Calculated properties

HSE06+D3(BJ) predicts that trigonal Se4 Te2 V1 W2 (P3m1, #156) (biaxial ε∥ = -3%, (0001) plane) has a theoretical E_gap of 0.00 eV.
DFT-r2SCAN gives tetragonal Lu1 Ni1 Rh2 (P4/mmm, #123) a volume per atom of 15.1 Å3/atom.
DFT-r2SCAN predicts that orthorhombic La1 O4 Sr1 V1 (Fmm2, #42) has an enthalpy of formation of -3.22 eV atom⁻¹.
r2SCAN+SOC predicts that tetragonal Ca2 Ga3 Mg1 Pd4 (P-4m2, #115) has a theoretical E_gap of 0.00 eV.